Computed values

formula	symmetry	case	method	remark	result
the reaction CH3CH2I* → C2H5* + I* on Ir(111) precovered with 2.9 PF3 per nm²	-	1.03 nm² cell	harmonic transition-state theory on r2SCAN+rVV10//rev-vdW-DF2	the same calculation in rev-vdW-DF2 missed its lab check on clean surfaces' barriers; any barrier to entering the layer is left out	log10 of the reactive uptake coefficient at 300 °C, excluding site blocking by the layer 0.0
Al on Zn's site near the interface of amorphous Al2O3 on amorphous InGaZn4O7	-	3.8 Å into the amorphous InGaZn4O7 from interface 2, at a site bonded to 5 O	HISS	one site in one model; shallow levels aren't counted	charge state stable throughout the band gap of amorphous InGaZn4O7 1 e
(101) surface of α-cristobalite SiO2 with 4.9 Q³ silanols/nm²	-	band of the O-H stretch of weakly hydrogen-bonded OH bonded to Si and Zn (one mode per cell) at the reacting site after the step Zn-O-H* + Hf(NMe2)4 → Zn-O-Hf(NMe2)3* + HNMe2 (earlier: ZnMe2 binds at O-H and loses Me as CH4, then H2O replaces the grafted group's Me with OH, releasing CH4), 1.6 nm² per periodic cell	DFT-PBEsol	the product may have lower forms	average length of the stretching bonds 0.987 Å
c-boron nitride	-	silicon on the boron site adjacent to the boron vacancy, charge 0, spin 1, about Cs symmetry, nucleus: N with 3 B at 1.52 to 1.53 Å, with the most spin	hybrid DFT (HSE06)	-	integrated p spin density inside the atomic PAW sphere 0.484 electrons
β-Si3N4(0001) with 6.0 NH2 and 6.0 NH per nm², after 4.0 exchanges per nm² of NH2 for Cl	-	one impact of a neutral 25 eV Ar atom, incident along the normal, aimed at a point 0.1 Å from the highest Si atom, on a line that passes 0.53 Å from H 0.8 Å above the top and 0.93 Å from N at the top, slab at 0 K, at the moment of the greatest force on the projectile	r2SCAN molecular dynamics	one trajectory, not a mean	net force on the projectile 14.6 eV/Å; r_NN(projectile–N) 1.92 Å; projectile depth coordinate measured from the host's highest atom (positive into the solid) -1.28 Å
amorphous In-Ga-Zn-O (In:Ga:Zn = 5:1:3)	-	O atom (bonded to 3 In and 1 Zn; 3.10 Å from the defect) at an O vacancy holding one H (charge -1; as H on metal; the missing O was bonded to 2 In, 1 Ga and 1 Zn; nearest metals Ga at 1.8 Å, In at 2.1 Å, In at 2.2 Å, Zn at 2.2 Å and In at 3.5 Å)	LAK on r2SCAN geometries	such values missed their lab check; a learned potential made the glass; it may ionize in a larger cell; metals trap two of the electrons, and in HSE06 such forms are almost never as stable as charge +1	C_Q (e²qQ/h) of ¹⁷O -1.69 MHz
O vacancy plus added NH near the interface between amorphous SiO2 and the amorphous InGaZnO4 beneath it	-	2.2 Å deep in a-InGaZnO4, measured from interface 1	hybrid DFT (HSE06)	one site in one model; the passivant doesn't stay bonded at the defect; a nearby site is lower; a lower state of another sort isn't counted; includes a wider rearrangement of the stack; an unsure charge correction; this method missed its lab check	ε(+6/+5) − E_VBM, a-InGaZnO4 1.43 eV
AlN(10-10), with one NH2 on each top Al and one H on each top N	-	band of the antisymmetric N-H stretch of hydrogen-bonded NH2 bonded to Al (one mode per cell) at the reacting site before the step N-H* + N-Hf(NH2)3* → (N)2Hf(NH2)2* + NH3 (earlier: HfCl4 binds at N-H and loses Cl as HCl, then NH3 replaces the grafted group's Cl with NH2, releasing HCl (three times)), 0.9 nm² cell	r2SCAN+rVV10	rough for a hydrogen-bonded group	band position with Morse anharmonic correction 3365 cm⁻¹
Si2N2O	Cmc21	C on N's site next to N on O's site, charge +1, spin 1/2, about C1 symmetry	DD-PBE0 on HSE06 geometries	-	total net spin on carbon atoms 0.28 electrons; total net spin on nitrogen atoms 0.58 electrons; total net spin on oxygen atoms 0.01 electrons; total net spin on silicon atoms 0.14 electrons
polar orthorhombic (Pca21) Hf0.5Zr0.5O2	-	(011) film at -1% biaxial strain, one quasi-random Hf16Zr16O64 cell, uniform polarization reversal with oxygen crossing the cation planes, through Pbcm	DFT (LDA)	not checked against measurements	ferroelectric switching barrier 151.0 meV per formula unit; spontaneous polarization P_s (half the switched charge along c) 66.1 μC/cm2
bare, unpassivated (100) TiN	-	Cl atom (in Cl2Ti; bonded to Ti, and to Ti of the surface; one of 2 alike) of the adsorbed product of the step TiCl3* → TiCl2* + Cl* (earlier: TiCl4 dissociates at its bond to Cl), 0.86 nm⁻² coverage	r2SCAN ΔSCF on r2SCAN+rVV10 geometries	not checked against measurements; the product may have lower forms	ΔBE(Cl 2p3/2) vs. Cl bonded to Ti in TiCl4(g) (adsorbate-free surface work function Φ added) -3.90 eV; Cl 2p3/2 BE shift, initial-state part (adsorbate-free surface WF added, reference: Cl bonded to Ti in gas-phase TiCl4) -1.89 eV; Cl 2p3/2 BE shift due to final-state effects, referenced to Cl bound to Ti in TiCl4 vapor (WF of the adsorbate-free surface added to the BE) -2.01 eV
rutile-type TiO2 with 1 substitutional Er on the Ti sublattice and 1 interstitial H per 16-formula-unit cell	-	most stable configuration found, cell and ions fully relaxed, P1 symmetry, ideal rutile axes (a ≤ b)	r2SCAN+rVV10	not checked against measurements; the rutile cell can't hold a distortion that may lower it; undoped rutile TiO2 comes out much too soft; includes local shifts around the defects	average Ti polar off-centering along a 0.021 Å; polar displacement parallel to b averaged over titanium sites 0.014 Å; polar displacement parallel to c averaged over titanium sites 0.023 Å
β-gallium(III) oxide	C2/m	sulfur on the oxygen site adjacent to the oxygen vacancy, charge +1, spin 1/2, on the O site with 3 Ga at a mean 1.91 Å and the O site with 3 Ga at a mean 1.91 Å, about C1 symmetry, nucleus: Ga with 5 O at 1.90 to 2.05 Å, 3.43 Å from the atom with the most spin	hybrid DFT (HSE06)	this charge is never the stable one; the isotropic part lacks core polarization	Fermi contact term for ⁶⁹Ga 207 MHz; ⁶⁹Ga anisotropic hyperfine parameter b (A∥ = a + 2b) 13.2 MHz
vacant Al site near the interface of SiO2 on both polar faces of Al0.25Ga0.75N	-	5.9 Å into the Al0.25Ga0.75N from interface 1, the metal face, (0001), of Al0.25Ga0.75N against SiO2, at a site bonded to 4 N, Fermi level at the VBM of Al0.25Ga0.75N, against fcc Al	DFT (r2SCAN)	one site in one model; the defect moves or rebonds away from this site; not converged with the cell's size; not checked against measurements	ΔH_f (q = +2) 8.85 eV
CH2NCH(ads) → CH2(ads) + HCN(ads) on Ni2Al3(10-11) with Al termination	-	-	RPBE//rev-vdW-DF2	-	E_TS − E_IS, with the adsorbed reactant as initial state 1.16 eV
wet-etch step in which aqueous OH⁻ breaks the Si-O bond of the SiO2 cluster model Si(OSiH3)F2-OSiH3	-	plus 6 explicit H2O, etchant conc. 1 M, proceeding associatively	LC-ωPBE-D3(BJ)/SMD//B3LYP-D4	this method missed its lab check	ΔG‡(25 °C, largest rise from reactants or any earlier minimum) 64.0 kJ/mol; log10 of the per-bond transition state theory rate in s⁻¹ at 25 °C in 1 M etchant 1.6
bare m-HfO2(001) surface	-	surface O atom (bonded to 2 Hf, and to Cl of the adsorbate; 0.1 Å above the adsorbate-free surface's top heavy atom) beside intact adsorbed Cl2, 0.95 nm⁻² coverage	HSE06 ΔSCF on r2SCAN+rVV10 geometries	its lab check passed, but had no case like this; the surface is metastable, as it has a lower form; partly dissociated, with a bond stretched by over 18%; at best metastable, as a reacted form is lower; a bond of the surface opens	O 1s binding energy (referenced to the vacuum level of the adsorbate-free surface, calibrated to one measured line) 536.78 eV; ΔBE(O 1s) vs. the substrate peak 0.74 eV
Nb adatom on freestanding 1H-MoS2 (monolayer) with a triple S-column vacancy around one ring	-	-	r2SCAN+rVV10	not checked against measurements; leaving the opening costs more	through-plane migration barrier across the sheet from the landing site 2.39 eV
adsorbate-free wurtzite-type ZnO(10-10)	-	F atom (bonded to 2 Zn of the surface) of the adsorbed product of the step WF6 → WF5* + F*, 0.75 nm⁻² coverage	HSE06 ΔSCF on r2SCAN+rVV10 geometries	its lab check passed, but had no case like this; the product may have lower forms	F 1s binding energy (referenced to the vacuum level of the adsorbate-free surface, calibrated to one measured line) 688.87 eV
ordered Ga0.875Al0.125As	F-43m	lanthanum on the aluminum site, ordered alloy	hybrid DFT (HSE06)	-	d_NN(La–As) at q = 0 2.76 Å; off-centre displacement of the La atom at charge 0 1.10 Å
the reaction Rh(CF3C(O)CC(CF3)O)* → Rh* + CF3C(O)CC(CF3)O* on Rh(100)	-	-	rev-vdW-DF2	this method missed its lab check; a bond is so stretched that an adsorbate may be little more than its pieces; a ligand is bound by another atom than usual	E_TS − E_IS, with the adsorbed reactant as initial state 0.71 eV
zinc-blende ZnTe	-	germanium on the zinc site, spin magnetic moments of 1 and 0 μB in charge states +1 and 0, respectively	DFT (r2SCAN)	such values missed their lab check	ΔE_rel at q = +1, initial geometry q = 0 0.21 eV; Huang–Rhys factor in charge state +1, starting from the geometry of charge state 0 14; energy of the effective phonon mode at charge +1, 1D configuration coordinate for the +1/0 transition 14 meV; ΔE_rel at q = 0, initial geometry q = +1 0.24 eV; Huang–Rhys factor in charge state 0, starting from the geometry of charge state +1 16; energy of the effective phonon mode at charge 0, 1D configuration coordinate for the +1/0 transition 14 meV
a shorted capacitor of wurtzite Al0.86B0.14N (0001) between Ir(111) electrodes	-	8 cation planes thick, ordered alloy with zigzag chains of the rarer cation, fcc Ir strained to fit the film, abrupt single-domain model, at the interface that the polarization points away from	r2SCAN+rVV10	not checked against measurements	out-of-plane separation Δz between the film's outermost cations and the electrode's terminating plane 2.62 Å; electrode rumpling (first atomic layer) 0.24 Å; Bader charge per unit area of the electrode half nearer the interface 1.64 e/nm²; mean Bader charge on the outermost nitrogen atoms of the film -1.98 e; max. height of film N above the film's terminating cation layer 0.63 Å
splitting of surface-bound SiH3Cl into surface-bound SiH2Cl and one hydrogen adatom on the Si termination of C54-TiSi2(111) precovered with N(CH3)2 at an areal density of 3.7 nm⁻²	-	slab cell with a surface area of 1.36 nm²	r2SCAN+rVV10//rev-vdW-DF2	the same calculation in rev-vdW-DF2 missed its lab check on clean surfaces' barriers; any barrier to entering the layer is left out; no saddle, as the path falls straight to the products	peak energy of the proposed reaction pathway with respect to the gaseous reactant -0.24 eV